DFT results

compound  symmetry  case  theory  total spin moment per cell [Bohr magnetons]  highest spin magnetic moment among all atomic sites [Bohr magnetons]
SiGe5N8  Pm  neutral germanium-site vacancy (site 2 of 5), 28-site supercell  r2SCAN  4  0.784